Within r²SCAN+D3(BJ), Ba3Ca2Bi2O2 (space group No. 115) is found to have an electron effective mass of 0.24 m0.

Within LDA, ScInS2 (space group R-3m) is found to have an electron effective mass of 0.90 m0.

Within vdW-DF3-opt1, Sr4TeS3 (space group No. 221) is found to have an electron effective mass of 0.38 m0.

K3Ag2AuF6 (space group C2/m) was studied in r²SCAN+D3(BJ)-ATM, where its electron effective mass equals 1.14 m0.